Simulation summary

- Mg2PdAl3 in R-3m, (11-23) surface: r2SCAN meta-GGA surface energy 0.97 J/m2
- orthorhombic Nb3Be3Ga2 (131) surface in Cmcm, No. 63: r2SCAN meta-GGA surface energy 2.53 J/m2
- rhombohedral CdAlBiTe (11-20) surface in R3m, No. 160: r2SCAN+rVV10 surface energy 0.45 J/m2
- tetragonal YAu2 (112) surface in I4/mmm, No. 139: r2SCAN meta-GGA surface energy 1.19 J/m2
- rhombohedral MgHgTe2 (01-15) surface in R3m, No. 160: r2SCAN+rVV10 (remark: may be polar) surface energy 0.44 J/m2
- hexagonal Ba3Bi2MgO9 (10-12) surface in P6_3/mmc, No. 194: r2SCAN+rVV10 surface energy 1.17 J/m2
- Ho3Tl5 in Cmcm, (110) surface: r2SCAN meta-GGA surface energy 0.78 J/m2
- In2Se5 in C2, (20-1) surface: r2SCAN+rVV10 surface energy 0.15 J/m2
- hexagonal Hf4Al3 (11-23) surface in P6/mmm, No. 191: r2SCAN meta-GGA surface energy 2.13 J/m2
- cubic Ce3Te4 (321) surface in I-43d, No. 220: r2SCAN meta-GGA surface energy 0.52 J/m2
- monoclinic VTe2I2 (100) surface in C2/m, No. 12: r2SCAN+D4 surface energy 0.15 J/m2
- orthorhombic Rh16W7O44(ClO4) in Fmmm, No. 69, (001) slab: r2SCAN meta-GGA surface energy 1.17 J/m2
- Li2HfN2 in P-3m1, (0001) surface: r2SCAN meta-GGA surface energy 0.52 J/m2
- trigonal Hf6CN2 (0001) surface in P-31m, No. 162: DFT (PBEsol) surface energy 2.11 J/m2
- LaPd3Pt2 in P6/mmm, (21-31) surface: r2SCAN meta-GGA surface energy 1.55 J/m2
- orthorhombic Na3Li (010) surface in Immm, No. 71: r2SCAN meta-GGA surface energy 0.26 J/m2
- tetragonal TmPt2Cu (212) surface in P4/mmm, No. 123: r2SCAN meta-GGA surface energy 1.66 J/m2
- Mg2HgSe3 in Cmc21, (010) surface: r2SCAN+rVV10 surface energy 0.46 J/m2
- Sc6ZnTe2 in Pnma, (201) surface: r2SCAN+rVV10 surface energy 1.13 J/m2
- orthorhombic Sr2Ag2Al (100) surface in Immm, No. 71: r2SCAN meta-GGA surface energy 0.63 J/m2
- rhombohedral NaTaN2 (0001) surface in R-3m, No. 166: r2SCAN meta-GGA surface energy 1.17 J/m2
- rhombohedral Ba2Pb(AsO4)2 (10-11) surface in R-3m, No. 166: r2SCAN meta-GGA (remark: perhaps lowered by a distortion) surface energy 0.92 J/m2
- tetragonal K2MnV2O7 (101) surface in P-42_1m, No. 113: r2SCAN+U surface energy 0.44 J/m2
- half-Heusler ZrPtSn (110) surface: r2SCAN meta-GGA surface energy 1.92 J/m2
- monoclinic AuAl31Bi16Sb16 (101) surface in C2, No. 5: r2SCAN+rVV10 surface energy 0.65 J/m2
- cubic CoNi3Si8 (110) surface in Pm-3m, No. 221, no spin: r2SCAN meta-GGA surface energy 1.52 J/m2
- ErPd3Zn2 in P63/mmc, (0001) surface: r2SCAN meta-GGA surface energy 1.31 J/m2
- ScRh4In3 in I4/mmm, (100) surface: DFT-LDA surface energy 1.60 J/m2
- monoclinic Cu2CdSnSe2S2 (100) surface in C2, No. 5: r2SCAN+rVV10 (remark: may be polar) surface energy 0.98 J/m2
- tetragonal HgZnSn2Sb4 (121) surface in I-4, No. 82: RPBE surface energy 0.24 J/m2
- hexagonal ErPt5 (10-10) surface in P6/mmm, No. 191: r2SCAN meta-GGA surface energy 1.51 J/m2
- orthorhombic Sr3Mg4Ge4 (121) surface in Immm, No. 71: r2SCAN meta-GGA surface energy 0.76 J/m2